| formula | symmetry | method | result |
|---|---|---|---|
| triclinic CoNbF6 | P-1 | r²SCAN+U | ρ_calc 4.28 g/cm^3; formation energy with respect to competing phases 56 meV per atom |
| rhombohedral Mn2Fe5Be6 | R-3m | PBEsol | largest site-resolved magnetic moment 1.78 μ_B; μ_0M 0.00 T; absolute value of the spin polarization at E_F 0.00 %; ferromagnetic stabilization energy relative to the lowest competing magnetic order -6 meV per magnetic atom |